{"formula": "(101) face of α-cristobalite (SiO2) bearing 4.9 single silanols (≡Si–OH) per square nanometre", "case": "reaction O-Si(SiCl3)Cl2* + OH → O-Si(SiCl3)Cl(OH)* + Cl (ligand's substitution by a radical; following O-H* + Si2Cl6 → O-Si(SiCl3)Cl2* + HCl; the grafted Si is bonded to one O of the surface; SiCl3 = trichlorosilyl), 1.63 nm² supercell", "xc": "r²SCAN+rVV10", "zero-point correction to the barrier height measured from the adsorbed reactants [eV]": 0.01, "zero-point correction to ETS − E(separated reactants) [eV]": 0.08, "zero-point energy correction to the adsorption energy before reaction [eV]": 0.07, "ΔE_ZPE of reaction, separated products minus separated reactants [eV]": 0.11}